According to vdW-DF-cx, Ni2GeSi (space group Pmn2_1, #31) (+1.5% uniaxial strain parallel to [001]) has a density of states within about 0.2 eV of the Fermi level of 0.308 states/eV per atom.
At the rev-vdW-DF2 level, FeNiB2 (space group Pmn2_1, #31) (remark: doubtful) shows a density of states within about 0.2 eV of the Fermi level of 0.252 states/eV per atom.
According to DFT-PBE, Co2CuAl (space group P-6m2, #187) has a density of states within about 0.2 eV of the Fermi level of 1.169 states/eV per atom, a mean Fermi velocity of 2.031 10⁵ m/s, a spin polarisation near the Fermi level of -54.18 %, a largest spin moment on one atom of 1.155 μB, a Drude plasma energy (mean over directions) of 4.551 eV and a Drude plasma energy (in the basal plane) of 4.555 eV.
According to rVV10, ScBN2 (space group P-6m2, #187) has a density of states within about 0.2 eV of the Fermi level of 0.418 states/eV per atom and a mean Fermi velocity of 1.839 10⁵ m/s.
According to rev-vdW-DF2, PbCdTe2 (space group P-6m2) (at 1.5 GPa) has a density of states within about 0.2 eV of the Fermi level of 0.425 states/eV per atom.
According to DFT-PBEsol, Ta3Mo3N4 (space group P4mm, #99) (sheared by +4.5% between the [001] and [110] axes) has a density of states within about 0.2 eV of the Fermi level of 0.317 states/eV per atom, an energy relative to the unstrained cell of 10.31 meV/atom and a shear stress of 6.450 GPa.
At the DFT (LDA) level, NaMoO2 (space group R-3m, #166) shows a density of states within about 0.2 eV of the Fermi level of 0.263 states/eV per atom and a mean Fermi velocity of 6.338 10⁵ m/s.
According to DFT-PBEsol, LaZn2 (space group P6/mmm, #191) (pressure: 3 GPa) has a density of states within about 0.2 eV of the Fermi level of 0.727 states/eV per atom and a mean Fermi velocity of 4.502 10⁵ m/s.